Calculated properties

Q: What does r2SCAN ΔSCF on r2SCAN+rVV10 geometries give for a surface Zn atom (bonded to 3 O, and to O of the adsorbate; level with the adsorbate-free surface's top heavy atom) beside intact adsorbed MeOH on adsorbate-free wurtzite-type ZnO(10-10) (areal coverage of 0.75 per square nanometer) (remark: its calibration, in a metal, may not carry over)?
A: The BE(Zn 2p3/2) relative to E_vac of the surface prior to adsorption (single-line experimental calibration) is 1026.29 eV.